Simulation summary

According to rev-vdW-DF2, a parallel GaS bilayer along the AbbA BccB → AbbA CaaC sliding path (under a vertical pressure of 2 GPa, sites lettered from the bottom, anions in capitals) (remark: not checked against measurements) has a shear domain wall energy (Frenkel-Kontorova model) of 0.997 eV/nm, an E_DW (tensile wall, FK model) of 1.605 eV/nm and a Frenkel–Kontorova width of a tensile-type domain wall of 4.75 nm. At the r2SCAN+rVV10 level, a parallel bilayer of WSi2N4 sliding from AbBcBbA BcCaCcB to AbBcBbA CaAbAaC stacking (under a vertical pressure of 8 GPa, sites lettered from the bottom, anions in capitals) (remark: not checked against measurements) shows a shear domain wall energy (Frenkel-Kontorova model) of 2.933 eV/nm, an E_DW (tensile wall, FK model) of 4.888 eV/nm and a Frenkel–Kontorova width of a tensile-type domain wall of 7.00 nm. At the optB86b-vdW level, an antiparallel bilayer of CdI2-type ZnBr2 sliding from AbC AcB to AbC BaC stacking (sites lettered from the bottom, anions in capitals) (remark: not checked against measurements; sensitive to the choice of valence shells) shows a shear domain wall energy (Frenkel-Kontorova model) of 0.393 eV/nm, an E_DW (tensile wall, FK model) of 0.706 eV/nm and a Frenkel–Kontorova width of a tensile-type domain wall of 5.53 nm. According to r2SCAN+rVV10, a bilayer of MoSSe (S-Mo-Se from the bottom) on MoSSe (Se-Mo-S from the bottom) sliding from AbA BcB to AbA CaC stacking (at -2% biaxial strain, sites lettered from the bottom, anions in capitals) (remark: not checked against measurements) has a shear domain wall energy (Frenkel-Kontorova model) of 0.964 eV/nm, an E_DW (tensile wall, FK model) of 1.553 eV/nm and a Frenkel–Kontorova width of a tensile-type domain wall of 6.88 nm.